Simulation summary

Pd3 Pt1 Y2 (R-3m, No. 166) by LDA (remark: doubtful: it includes the strain energy of another functional's geometry) -> ΔE<sub>f</sub> -0.90 eV atom⁻¹
C1 Si5 (R32, No. 155) by N12 -> ΔE<sub>f</sub> 0.23 eV atom⁻¹